Simulation summary

Within r²SCAN+rVV10, Fr2NaTlCl6 (space group Fm-3m) is found to have an electron effective mass of 0.48 m_e.

CaPdIrO6 (space group P-31c) was studied in r2SCAN, where its electron effective mass equals 38.00 m_e.

Within r2SCAN, orthorhombic perovskite YGaO3 is found to have an electron effective mass of 0.48 m_e.

Within r²SCAN+U, MgCr3(SO4)3(SeO4)3 (space group P1) is found to have an electron effective mass of 15.00 m_e.

CsV(SO4)2 (space group R-3) was studied in r²SCAN+U, where its electron effective mass equals 7.00 m_e.

Within r²SCAN+rVV10, NaRuCl5 (space group C2/c) is found to have an electron effective mass of 40.00 m_e.

NaNi2CoF8 (space group Cmmm) was studied in r²SCAN+U, where its electron effective mass equals 6.10 m_e.

Within r2SCAN, Li2Pb3PuS6 (space group C2/m) is found to have an electron effective mass of 13.00 m_e.

Within r²SCAN+rVV10, SrSnGe2S6 (space group C2/c) is found to have an electron effective mass of 0.89 m_e.

CaHg2TeO6 (space group R-3) was studied in r2SCAN, where its electron effective mass equals 0.33 m_e.

Within r2SCAN, ScNbPd2Sn2 (space group Pmn21) is found to have an electron effective mass of 0.90 m_e.

K2PbCl2F2 (space group I4/mmm) was studied in r²SCAN+rVV10, where its electron effective mass equals 0.79 m_e.